{"compound": "reaction Ti(N(CH3)2)2Cl2* → Ti(N(CH3)2)Cl2* + N(CH3)2* on Si-terminated C54-TiSi2(111) precovered with 8.8 Si per nm²", "system": "slab area 1.36 × 10⁻¹⁴ cm² per cell", "method": "harmonic transition-state theory on rev-vdW-DF2", "remark": "this method missed its lab check on clean surfaces' barriers; DFT didn't follow the whole path; may be too fast, as any rise to the separated fragments isn't counted", "log10(k_f/s⁻¹) at 200 °C": 9.0, "log10(k_f/s⁻¹) at 300 °C": 9.5, "log10(k_f/s⁻¹) at 400 °C": 9.9, "log10 of the probability of reaction per surface impingement from the gas at 300 °C": -2.8}
{"compound": "loss of one H atom from adsorbed CH3CH2I to the Mo(110) surface, leaving CH2CH2I* and H*, at a chlorine precoverage of 8.9 atoms per nm²", "system": "slab area 1.12 × 10⁻¹⁴ cm² per cell", "method": "harmonic transition-state theory on optB88-vdW//rev-vdW-DF2", "remark": "the same calculation in rev-vdW-DF2 missed its lab check on clean surfaces' barriers; the barrier may be too high, as the path starts above the reactants' lowest state; the layer rearranges into a higher form than its reference, and a lower one may exist", "log10(k_f/s⁻¹) at 200 °C": -6.8, "log10(k_f/s⁻¹) at 300 °C": -3.6, "log10(k_f/s⁻¹) at 400 °C": -1.3, "base-10 logarithm of the reaction probability per incident gas molecule at 300 °C, if not blocked by the layer": -16.4}
{"compound": "the reaction SiBr2CH3* → CH3* + SiBr2* on W(110)", "method": "harmonic transition-state theory on rev-vdW-DF2", "remark": "this method missed its lab check on barriers; the barrier may be far too high, as the path may not begin at the reactant's lowest pose; only an estimate, as no saddle converged; a reactant or product has no intact minimum; further bonds break past the saddle", "log10(k_f/s⁻¹) at 200 °C": -4.5, "log10(k_f/s⁻¹) at 300 °C": -1.4, "log10(k_f/s⁻¹) at 400 °C": 0.7}
{"compound": "reaction Ni(CH2CHCH2)(Cp)* → Ni(Cp)* + CH2CHCH2* on Al/Ni-terminated NiAl(110) precovered with 4.3 C2H5 per nm²", "system": "slab area 0.94 × 10⁻¹⁴ cm² per cell", "method": "harmonic transition-state theory on rev-vdW-DF2", "remark": "this method missed its lab check on clean surfaces' barriers; the layer rearranges into a higher form than its reference, and a lower one may exist; DFT didn't follow the whole path; may be too fast, as any rise to the separated fragments isn't counted", "log10(k_f/s⁻¹) at 200 °C": -6.4, "log10(k_f/s⁻¹) at 300 °C": -3.2, "log10(k_f/s⁻¹) at 400 °C": -0.9, "base-10 logarithm of the reaction probability per incident gas molecule at 300 °C, if not blocked by the layer": -17.0}